{"compound": "CoMoRu2", "space_group": "Pmm2", "method": "SOGGA", "ΔHf [eV per atom]": 0.00}
{"compound": "C54 TiGe2", "space_group": "Fddd", "system": "-0.5% biaxial strain in the (010) plane", "method": "DFT-LDA", "computed band-gap energy [eV]": 0.00, "experiment": "unstrained TiGe2 (Fddd): band gap = 0 eV (metallic, no gap)"}
{"compound": "Fe2NiSn", "space_group": "P4/mmm", "system": "at the lattice parameters of Ir2NiSn", "method": "MACE-MPA-0 (machine-learned potential)", "lowest zone-centre optic mode frequency (negative when imaginary) [1/cm]": -25.37}
{"compound": "NiPt12Re3", "space_group": "P4/mmm", "method": "GGA-PBEsol", "ΔHf [eV per atom]": 0.03}